Simulation summary

crystal; symmetry; case; method; remark; result
α-quartz O2Si; P3_221; Hf-on-Si substitution complexed with the O vacancy (Hf_Si–V_O), charge -1, spin 1/2, about C1 symmetry, nucleus: Si with 4 O at 1.58 to 1.63 Å, 3.23 Å from the atom with the most spin; DD-PBE0 on HSE06 geometries; "a lower, rearranged state exists; the isotropic part lacks core polarization"; "isotropic hyperfine constant a(²⁹Si) -12.9 MHz; ²⁹Si dipolar hyperfine coupling T (A∥ = a_iso + 2T) -0.85 MHz"
amorphous AlOF model; -; reaction Al* + 3 F* + 2 HI(g) → Al vacancy + AlFI2(g) + 2 HF(g) at a top Al atom (originally bonded to 4 F and 2 O), with surface reconstruction, 1.39 nm² surface cell; rev-vdW-DF2//r²SCAN+rVV10; "r2SCAN+rVV10 missed its lab check on which materials etch; one site of one small amorphous model"; overall reaction energy per atom removed 5.36 eV
(Nb, N) co-substituted perovskite SrTiO3 (1 Nb on Ti sites and 1 N on O sites per 8 formula units); -; relaxed to zero stress, lowest-energy configuration sampled, SG P1; r²SCAN+rVV10; not checked against measurements; "ECN of Ti 5.8; largest titanium shift from the ideal position 0.12 Å; mean distance between niobium and its coordinating neighbours 1.978 Å; length of the shortest bond to any niobium atom 1.845 Å; ECN of Nb 5.6; largest niobium shift from the ideal position 0.16 Å"
N-MoO2Cl* on AlN(0001) (surface Al terminated by 75% NH2 and 25% NH3), formed by reaction of MoO2Cl2 with N-H* and elimination of HCl; -; H2 adsorbed, lateral cell area: 1.00 nm²; r²SCAN+rVV10; "not checked against measurements; the polar slab has an unscreened field; the precursor's own reaction is doubtful; the reference surface relaxed to a lower form"; E_ads of the molecule (negative = bound) -0.09 eV
gaseous PhPO3H2; -; name: phenylphosphonic acid; binary-encounter-Bethe (BEB) theory on Hartree-Fock orbitals with an ωB97M-V threshold; not checked against measurements; "total electron impact ionisation cross-section at 10 eV 0.118 Å²; total electron impact ionisation cross-section at 12 eV 0.754 Å²; total electron impact ionisation cross-section at 15 eV 2.09 Å²; total electron impact ionisation cross-section at 20 eV 5.45 Å²; total electron impact ionisation cross-section at 30 eV 11.3 Å²; total electron impact ionisation cross-section at 50 eV 16.9 Å²"
gaseous Ru(OH)4; -; name: tetrahydroxoruthenium; ωB97M-V without VV10//ωB97X-D3(BJ); -; electric dipole moment 1.96 D
amorphous In-Ga-Zn-O (In:Ga:Zn = 1:1:4); -; "In atom (bonded to 5 O; 2.62 Å from the defect) at an O vacancy (charge +2; the missing O was bonded to 2 In, 1 Ga and 1 Zn; nearest metals In at 1.9 Å, Zn at 2.0 Å, Ga at 2.4 Å, In at 2.6 Å and Zn at 3.2 Å)"; LAK on r²SCAN geometries; "such values missed their lab check, which had only other elements; a learned potential made the glass"; QCC C_Q for In-115 -458 MHz
the gas-phase reaction Sn(NMe2)4 → Sn(NMe2)3 + NMe2; -; -; a collision-limit estimate on CCSD(T)//PBE0-D3(BJ); not checked against measurements; "log₁₀ of the upper-bound high-pressure-limit rate coefficient in s⁻¹ at 200 °C -6.3; log₁₀ of the upper-bound high-pressure-limit rate coefficient in s⁻¹ at 300 °C -1.6; log₁₀ of the upper-bound high-pressure-limit rate coefficient in s⁻¹ at 400 °C 1.7"
the first intermediate in the aqueous cleavage of the Si-N bond of Si(NH2)3-NHCH3 (a cluster model of SiCN) by water (helped by H3PO4); -; "3 further explicit waters, etchant at 1 mol/L, associative path; at this point: adduct"; B3LYP-D4/C-PCM; -; "distance between the central Si and the leaving N 1.985 Å; silicon–oxygen distance in the new bond 1.882 Å; angle subtended at the central atom by the added group and the leaving group 178 deg"
the reaction CH3OH* → CH3* + OH* on Ni/Si-terminated NiSi(111); -; -; harmonic transition-state theory on RPBE//rev-vdW-DF2; -; "lg(k_fwd/s⁻¹) at 200 °C 7.1; lg(k_fwd/s⁻¹) at 300 °C 8.4; lg(k_fwd/s⁻¹) at 400 °C 9.3; log10 of the reverse reaction rate per site in s⁻¹ at unit coverages and 300 °C -12.9; log10 of the reactive sticking coefficient at 300 °C -6.5"
interstitial-type H defect near the boundary of non-crystalline Al2O3 on non-crystalline InGa3Zn2O8; -; on the a-InGa3Zn2O8 side, 3.0 Å from interface 2, bonds: 1 O at charge +1, 1 Ga and 1 In at charge -1; hybrid DFT (HSE06); "one site in one model; a metastable level; the glass itself may hold the carrier; not converged with the cell's size; this method missed its lab check"; "(0/-1) charge transition level above the a-InGa3Zn2O8 VBM 0.63 eV; Ec − E(0/-1), amorphous InGa3Zn2O8 2.24 eV; (0/-1) charge transition level above the a-Al2O3 VBM 0.23 eV; Ec − E(0/-1), amorphous Al2O3 5.20 eV"
aqueous cleavage of the Si-N bond of Si(NHSiH3)3-NH2 (a cluster model of silicon nitride) by water (helped by acetic acid); -; 3 extra explicit H2O, [etchant] = 1 M, associative pathway; ωB97M-V/C-PCM//B3LYP-D4; this method missed its lab check; "relative Gibbs energy of the pre-reactive complex (25 °C, separated reactants as zero) 9.5 kJ/mol; Gibbs free energy of the first transition state (Si-O bond formation) relative to the separated reactants at 25 °C 49.7 kJ/mol; relative free energy ΔG of the adduct IM1 at 25 °C (separated reactants taken as zero) 35.2 kJ/mol; Gibbs free energy of the second intermediate (adduct) relative to the separated reactants at 25 °C 23.0 kJ/mol; Gibbs free energy of the product complex relative to the separated reactants at 25 °C -41.0 kJ/mol"
gaseous n-C5H12; -; name: pentane; ωB97M-V//ωB97X-D3(BJ); -; "weight of C-centered 2p orbitals in the vertical-ionization hole orbital 84 %; weight of H-centered 1s orbitals in the vertical-ionization hole orbital 14 %; rms radius of the hole orbital for vertical ionization 2.1 Å"
gaseous SiEtCl2; -; name: dichloro(ethyl)silicon; ωB97M-V without VV10//ωB97X-D3(BJ); not checked against measurements; average static electronic dipole polarizability 12.2 Å3
adlayer of CH2CHCH2 on the Si-terminated (111) surface of CoSi2; -; simulation cell of 1.12 nm² in the surface plane; rev-vdW-DF2; -; "φ (coverage 3.6 nm⁻²) 3.86 eV; layer-averaged Bader charge of the adsorbates at a surface density of 3.6 nm⁻² -1.25 e"
splitting of surface-bound MoN(CO)2 into surface-bound Mo(CO)2 and one nitrogen adatom on the (001) face of beta-Mo2N terminated by molybdenum and nitrogen; -; -; RPBE//rev-vdW-DF2; "this method puts whole depositions too far uphill; the surface itself rearranges"; ΔE of reaction with adsorbates at infinite separation -0.38 eV
amorphous InGaZnO4 (cooled at 3 K/ps); -; "O atom (bonded to 1 In and 2 Ga; 3.98 Å from the defect) at an O vacancy (charge +2; the missing O was bonded to 2 In and 2 Ga; nearest metals Ga at 2.0 Å, Ga at 2.3 Å, In at 2.5 Å, In at 2.5 Å and Ga at 3.0 Å)"; HSE06 on r²SCAN geometries; "such values missed their lab check; a learned potential made the glass"; ¹⁷O QCC (C_Q) 5.39 MHz
a-Ta2O5 (4.7 OH/nm²); -; "MoCl5 adsorbed on a full inhibitor layer of bis(dimethylamino)dimethylsilane (bound by SiMe2(NMe2)2 + H* → SiC4H12N* + C2H7N; 3.1 per nm²), less one molecule per cell,, lateral cell area: 1.27 nm²"; transition-state theory on r²SCAN+rVV10; "not checked against measurements; one patch of a glass that a learned potential made; the adsorbed precursor is ionized, so this holds only at about one per cell; the slab has a lower form; with estimated vibrations"; "Arrhenius parameter Ea of molecular desorption at 400 °C 0.87 eV; log10 of the pre-exponential factor for molecular desorption in s⁻¹ at 400 °C 16.5; log10 of the rate constant for non-dissociative desorption in s⁻¹ at 250 °C 8.2; log10 of the rate constant for non-dissociative desorption in s⁻¹ at 400 °C 10.1; log10 of the rate constant for non-dissociative desorption in s⁻¹ at 550 °C 11.2"
short-circuited W(110)/Pca2_1-Hf0.5Zr0.5O2(001)/W(110) heterostructure; -; 8 cation planes thick, ordered alloy, bcc W strained to fit the film, abrupt single-domain model, polarization counted from cubic fluorite, with 1/2 O added and 1/2 H added for each outermost cation at its top interface, polarized away from the top interface; r²SCAN+rVV10; not checked against measurements; Φn(top interface) − Φn(stoichiometric top interface) 0.05 eV
hydroxylated monoclinic HfO2(-111), with 2.3 terminal OH and 2.3 bridging OH per nm²; -; C atom (bonded to O and 2 C) of intact adsorbed acetylacetone (enol), coverage 0.76 per nm²; PBEsol ΔSCF on r²SCAN+rVV10 geometries; "not checked against measurements; at best metastable, as a reacted form is lower; a bond of the surface opens"; shift in carbon 1s binding energy from that of carbon bonded to O and 2 C in gaseous acetylacetone at heavy-atom distances of 1.25, 1.43 and 1.50 Å -1.63 eV
AlCl3 adsorbed on Rh(211); -; -; RPBE//rev-vdW-DF2; "the same calculation in rev-vdW-DF2 missed its lab check; some starts fell apart, so it may be short-lived"; "adsorbate binding energy (negative = attractive) -1.64 eV; formation energy relative to Al(s), HCl(g) and H2(g) -4.53 eV"
GaN; P6_3mc; I2-type BSF on (0001), 2% biaxial tensile strain in the plane; PBEsol on r²SCAN geometries; not checked against measurements; fault energy per unit area 51.5 mJ/m²
initially bare Ir(111), after adsorbing 3.9 Br per nm²; -; reaction 1/2 Br2(g) → Br(surface), 0.76 nm² cell; RPBE//r²SCAN+rVV10; r2SCAN+rVV10 missed its lab check; "ΔEr averaged over coverage from 0 to this value -1.16 eV; mean reaction energy between 1.3 nm⁻² and this coverage -1.11 eV"
solid Ga2(mmp)2(Me)4; -; hypothetical molecular crystal built by substitution into the In analogue's structure, P21/c, 2 f.u. per primitive cell; PBE0-D4//rev-vdW-DF2; "the same calculation in rev-vdW-DF2 missed its lab check on differences between like compounds; melting and decomposition are ignored; this method overstates metal-organics' vapor pressures, on average over tenfold"; "log10 of the 25 °C saturation vapor pressure in Pa 0.1; log10 of the 50 °C saturation vapor pressure in Pa 1.5; log10 of the 100 °C saturation vapor pressure in Pa 3.6; log10 of the 150 °C saturation vapor pressure in Pa 5.3; T_subl at p_sat = 1 Torr 336 K"
Ge-doped wurtzite Al0.67Sc0.33N with Ge on 12.5% of cation sites and charge-compensating vacancies on 4.17% of cation sites; -; fully relaxed Al24Sc16Ge6N48 supercell, one special quasi-random structure; r²SCAN+rVV10; -; "volume per cation 23.25 Å3; axial ratio 1.534; internal parameter u averaged over the cell 0.3982"
cubic In2O3; -; Ru-on-In substitution (Ru_In), lowest formation energy configuration for each q; hybrid DFT (HSE06); "the supercell may bias an open shell's anisotropy; not checked against measurements"; "lowest principal value of the defect elastic dipole, q = +2, Fermi energy at the valence-band maximum (expansion positive) -6.3 eV; elastic dipole P_mid (intermediate eigenvalue, positive for outward expansion of the crystal), charge +2, EF = VBM -6.3 eV; largest elastic dipole eigenvalue at charge +2, Fermi energy at the valence-band maximum (positive if the lattice expands) -1.5 eV"
(10-14) NiCl2 surface; -; reaction Ni* + THF(g) → Ni(THF)* at a top Ni atom (originally bonded to 5 Cl), lateral cell area of 1.44 nm²; ωB97M-V//r²SCAN+rVV10; not checked against measurements; energy change on ligand uptake -1.16 eV
4H-CSi; -; O-on-C substitution (O_C), h configuration on the C sublattice, M(q = +2) = 0 μ_B, M(q = +1) = 1 μ_B; r²SCAN + one-dimensional multiphonon theory with HSE06 coupling; "other routes probably dominate; such values missed their lab check badly, and real capture can be far faster"; hole capture cross-section σp at room temperature via direct multiphonon emission, defect charge q = +1 before capture 2.8e-22 cm²
gas-phase reaction Ge(OAc)2 → Ge(OAc) + OAc; -; -; PBE0-D3(BJ); -; "smallest Ge-O interatomic distance to the leaving ligand in the reactant 1.971 Å; d_max(Ge-O) to the leaving ligand in the reactant 2.215 Å; total Wiberg-Mayer bond index to the leaving ligand 0.86; total Bader charge of the departing ligand in the reactant complex -0.67 e; bond snapping energy (electronic, unrelaxed fragments) 412 kJ/mol"
gaseous Be(OH)2; -; name: dihydroxoberyllium; ωB97M-V//ωB97X-D3(BJ); -; energy change of the cation on relaxation from the neutral geometry -0.34 eV
AlH(CH3)Cl(ads) → Al(CH3)Cl(ads) + H(ads) on Al-terminated γ-TiAl(110); -; -; r²SCAN+rVV10//rev-vdW-DF2; "this method puts whole depositions too far uphill; the slab's lower magnetic state isn't used"; ΔE of reaction with adsorbates at infinite separation -0.53 eV
single Cu adatom on Cu(100) under 3% biaxial compressive strain; -; -; transition-state theory on PBEsol with r²SCAN+rVV10's prefactor; not checked against measurements; "site-to-site jump frequency per path along the easiest direction at 25 °C 1900 s⁻¹; site-to-site jump frequency per path along the easiest direction at 100 °C 140000 s⁻¹; site-to-site jump frequency per path along the easiest direction at 250 °C 1.8e+07 s⁻¹; site-to-site jump frequency per path along the easiest direction at 400 °C 2.7e+08 s⁻¹"